Calculated properties

monoclinic TaVO5 in P2/m | DFT (PBEsol) (remark: doubtful: it relaxed to a cell whose proportions differ from the given one's by over 8%) | ΔEf -2.53 eV atom⁻¹
orthorhombic FeCoAs2 in Pmn21, (001)-plane biaxial strain: +1.2% | DFT (PBEsol) | a-axis lattice constant 3.440 Å | b lattice parameter 5.259 Å | c lattice constant 5.743 Å | density ρ 8.460 g/cm3 | ⟨dNN⟩ 2.293 Å | shortest Fe–neighbor distance in the first coordination shell 2.297 Å
LaLuAl2O6 in I-42m | MACE-MPA-0+D3(BJ) (machine-learned potential) | cell volume per atom 10.4 A^3/atom
tetragonal ordered W0.5Mo0.5O3 in P4/mmm | SevenNet-0 (machine-learned potential) | bulk modulus K 215 GPa
In2Ga3AlP6 in Cm | DFT (PBEsol) (remark: doubtful: the average over energy may be far from the value at the Fermi level itself, and can even change the other way) | average DOS within approximately ±0.4 eV of the Fermi level 0.290 states/eV per atom
orthorhombic FeNiB2 in Amm2, (001)-plane biaxial strain: -1% | DFT (PBEsol) | a-axis lattice constant 2.961 Å | b lattice parameter 2.826 Å | c lattice constant 7.329 Å | density ρ 7.373 g/cm3 | ⟨dNN⟩ 1.955 Å | shortest Fe–neighbor distance in the first coordination shell 2.104 Å
orthorhombic Y2BiTaO7 in Imma | MACE-MPA-0 (machine-learned potential) | cell volume per atom 14.2 A^3/atom
wurtzite SiGe in P63mc | MS2 | computed minimum direct band gap 1.026 eV